First-principles data

[r2SCAN-D4//ωB97X-D3(BJ)] gaseous VO(OH), name: hydroxooxovanadium (remark: not checked against measurements; an electronic state is unsure): adiabatic ionization energy = 7.74 eV
[B3LYP-D4/C-PCM] first intermediate in the aqueous cleavage of the Ga-O bond of Ga(OH)2(H2O)-OIn(OH)2(H2O) (a cluster model of an oxide of In, Ga, Zn or Sn, such as IGZO or ITO) by HF with H3O⁺, 3 further explicit waters, etchant at 1 mol/L, its parts already together, a path on which the metal first binds the new group; at this point: with the bond whole and a new group other than water on the metal: Ga-O distance (bond to the leaving group) = 1.885 Å, Ga-F distance (new bond) = 1.820 Å, angle between the new bond and the bond to the leaving group = 109 degrees
[HSE06+rVV10 on r2SCAN+rVV10 geometries] single K atom on freestanding monolayer h-BN with a tetravacancy (one N and its three nearest neighbours missing) (remark: not checked against measurements; leaving the opening costs more): barrier to pass through the sheet from where it lands = 0.43 eV
[r2SCAN+rVV10] slab model of the monoclinic HfO2 (110) surface (P21/c, free-standing, 16 cation layers), no adsorbates (remark: not checked against measurements): surface stress along the cell's 5.25 Å edge (positive if tensile) = -2.29 N/m, surface stress perpendicular to the cell's 5.25 Å edge (positive if tensile) = 1.62 N/m, magnitude of the shear surface stress along the cell's 5.25 Å edge = 0.24 N/m
[DD-RSH-CAM] rutile magnesium fluoride (P42/mnm), Si(Mg) center (remark: the host's gap may be too wide): transition level above valence band (+2/0) = 10.46 eV, transition level below conduction band (+2/0) = 3.75 eV
[transition-state theory on r2SCAN+rVV10] α-cristobalite SiO2(101) with 4.9 OCH3 per nm², reaction OMe* + BuSH → SBu* + MeOH (BuSH = butanethiol), 1.63 nm² cell, gas at 10 Pa (remark: this method missed its lab check on sticking probabilities): Arrhenius activation energy of the reaction from the adsorbed state (250 °C) = 1.96 eV, log10 of the prefactor of the reaction from the adsorbed state in s⁻¹ (250 °C) = 11.2, log10 of the rate constant of the reaction from the adsorbed state in s⁻¹ (250 °C) = -7.8, log10 of the reverse rate constant in s⁻¹ (250 °C) = -2.7, log10 of the reaction probability per collision (250 °C) = -21.0
[rev-vdW-DF2] Nb(CH3)Cl adsorbed on Si-terminated NbSi2(10-12): net Bader charge on the adsorbate = 0.25 e, work function change on adsorption (one adsorbate per 1.53 nm²) = -0.02 eV, highest harmonic wavenumber of the adsorbate = 2994 cm-1
[ωB97M-V//ωB97X-D3(BJ)] gas-phase dissociation C6F5 → C6F4 (SMILES Fc1c#cc(F)c(F)c1F) + F, parent molecule: pentafluorophenyl radical (remark: not checked against measurements): bond dissociation energy at 0 K = 3.92 eV
[PBE0-D3(BJ)//ωB97X-D3(BJ)] gas-phase dissociative electron attachment e⁻ + ZrF(NMe2) → ZrF⁻ + NMe2 (remark: not checked against measurements; a ground state's spin is unsure): thermochemical threshold energy at 0 K = 3.00 eV
[binary-encounter-Bethe (BEB) theory on Hartree-Fock orbitals with an ωB97M-V threshold] gaseous SiH2Et, name: ethyldihydridosilicon (remark: not checked against measurements): peak total electron-impact ionization cross section = 9.81 Å², electron energy at the peak of the ionization cross section = 66 eV
[r2SCAN+rVV10] a free-standing (010) film of 6 cation layers cut from monoclinic (P21/c) ZrO2, bare (remark: not checked against measurements): mean bond length of O bound to 2 cations (at the surface) = 1.99 Å, mean Bader charge of O bound to 2 cations (at the surface) = -1.24 e, mean bond length of O bound to 4 cations (at the surface) = 2.24 Å, mean Bader charge of O bound to 4 cations (at the surface) = -1.38 e
[B2GP-PLYP-D3(BJ)//ωB97X-D3(BJ)] gas-phase dissociative electron attachment e⁻ + ScCp2 → ScCp⁻ + Cp (remark: not checked against measurements): thermochemical threshold energy at 0 K = 4.03 eV
[a collision-limit estimate on r2SCAN-D4//PBE0-D3(BJ)] gas-phase reaction [La(OH)3]2 → 2 La(OH)3 (remark: not checked against measurements): log10 of an upper bound on the high-pressure rate constant in s⁻¹ (200 °C) = -4.0, log10 of an upper bound on the high-pressure rate constant in s⁻¹ (300 °C) = 0.0, log10 of an upper bound on the high-pressure rate constant in s⁻¹ (400 °C) = 2.8
[r²SCAN] beta-silicon nitride (P63/m), C(Si)–C(Si), charge +1, Cs symmetry, atom: the defect's C with the shorter distance to its nearest N, with 3 N as neighbours: single-atom (Einstein) wavenumber (stiffest axis, with all other atoms held) = 1107 cm-1, single-atom (Einstein) wavenumber (middle axis, with all other atoms held) = 1023 cm-1, single-atom (Einstein) wavenumber (softest axis, with all other atoms held) = 633 cm-1
[HSE] SiO2 layer on the 4H-SiC(1-100) surface, C atom (bonded to 4 Si at 1.88 to 1.89 Å; 6.4 Å into the 4H-SiC from the interface) in a stack (remark: one small model of the interface): intrinsic-atomic-orbital (IAO) charge of C (ground state) = -1.06 e
[non-spin-polarized r2SCAN+rVV10//rev-vdW-DF2] CNH(ads) → CN(ads) + H(ads) on TiN(100) (remark: the same calculation in rev-vdW-DF2 missed its lab check; these minima needn't be the lowest): forward barrier from the local minimum just before the transition state = -0.004 eV, reverse barrier from the local minimum just after the transition state = 0.681 eV
[ωB97X-D3(BJ)] gas-phase complex formed between MoCl5 and cyclic OSiH2OSiH2OSiH2OSiH2 before they react to yield Mo(OSiH2OSiH2OSiH2OSiH2Cl)Cl4, doublet; second reactant: a molecular model of a siloxane ring of four Si; surface modeled: silica: entropy at 298 K and 1 bar relative to the separated reactants = -198.2 J/(mol K), total Hirshfeld charge on the first reactant's atoms = 0.00 e, net spin population on the first reactant's atoms = 0.98
[r²SCAN] Sc at the [1-210](10-12) STGB in hcp Ru (tilt axis [1-210], boundary plane (10-12)), solute on the roomiest Ru site, 0.69 nm² of boundary per solute atom (remark: this method missed its lab check): segregation energy from a substitutional site in bulk Ru (negative if bound) = -0.85 eV
[ωB97M-V/SMD//B3LYP-D4] hydrolysis of the Ge-Ge bond in GeH2(OH)-GeH3 (a cluster model of germanium) in aqueous solution, in neat water with 3 additional explicit waters, direct route without adduct formation (remark: this method missed its lab check): electronic energy of the reactant complex relative to the separated reactants = -28.9 kJ/mol, electronic energy of the first transition state relative to the separated reactants (Ge-O forms, Ge-Ge breaks and H transfer) = 108.5 kJ/mol, electronic energy of the intermediate relative to the separated reactants (with the bond broken and a new group on the center) = 86.8 kJ/mol, electronic energy of the second transition state relative to the separated reactants (H transfer) = 94.1 kJ/mol, electronic energy of the product complex relative to the separated reactants = -26.5 kJ/mol
[PBE0-D3(BJ)] gaseous Y(Me-amd)3, Me-amd: N,N'-dimethylacetamidinato: shortest Y-N distance (centre to ligand) = 2.348 Å, longest Y-N distance (centre to ligand) = 2.352 Å, intrinsic atomic orbital charge on the central Y = 1.34 e, Bader charge on the central Y = 2.23 e
[r2SCAN + transition-state theory with r2SCAN vibrations] Cu3Al (Pmmn), off-stoichiometric with 0.2 at% extra Cu, axes chosen so that a < b (remark: this method missed its lab check on diffusion in compounds; leaves out a mechanism that could be faster; a lower path may exist): Arrhenius activation energy at 300 °C of the net-transport (not tracer) diffusivity of Cu (along b) = 1.98 eV, log10 of the net-transport (not tracer) diffusivity of Cu in cm²/s at 100 °C (along b) = -27.4, log10 of the net-transport (not tracer) diffusivity of Cu in cm²/s at 300 °C (along b) = -18.1, log10 of the net-transport (not tracer) diffusivity of Cu in cm²/s at 400 °C (along b) = -15.5, prefactor of the net-transport (not tracer) diffusivity of Cu (along b) = 0.2 cm²/s, activation volume of the net-transport (not tracer) diffusivity of Cu (along b) = 0.85 atomic volumes
[r²SCAN] bixbyite indium oxide (Ia-3), P(In) center, +2 charge state, on the C2 indium site: displacement of P from the lattice site = 0.44 Å
[DD-PBE0 on HSE06 geometries] diamond-cubic Ge (Fd-3m), vacancy of Ge next to a vacancy of Ge, at the measured lattice, charge -3, spin 1/2, about C1 symmetry, nucleus: Ge with 3 Ge at 2.48 to 2.50 Å, 3.34 Å from the atom with the most spin (remark: probably depends on the cell's size; sensitive to the k-mesh; rough, as it's sensitive to the k-mesh; the isotropic part lacks core polarization): isotropic ⁷³Ge hyperfine coupling a = -18.7 MHz, axial ⁷³Ge hyperfine coupling b (A∥ = a + 2b) = -0.99 MHz
[r²SCAN] amorphous oxide with a metal composition of In:Ga:Zn = 1:2:1, O atom (bonded to 1 In, 2 Ga and 1 Zn; 2.88 Å from the defect) at interstitial H (charge -1; as H on metal; nearest metals Ga at 1.5 Å, Ga at 2.7 Å, In at 2.8 Å, Ga at 3.0 Å and Ga at 3.0 Å) (remark: not checked against measurements; a learned potential made the glass; usually not the lowest form at this charge; includes a lasting rearrangement of the glass; without the cell's charged background, about 0.2 eV higher per unit of positive charge; with the core hole its sign may differ): initial-state O 1s binding-energy shift (relative to its element's mean in the defect-free film) = -0.10 eV, initial-state O 1s binding-energy shift (relative to the same atom without the defect) = -0.10 eV